Simulation summary

## cubic NaNbO3
SevenNet-0 (machine-learned potential) results
formation energy: -2.42 eV per atom
lab value: NaNbO3 (rhombic, Pbcm): formation enthalpy -1325 kJ/mol (298 K)

## BCRu2 (P-6m2), 1/1 superlattice
AM05 results
formation energy: 0.03 eV per atom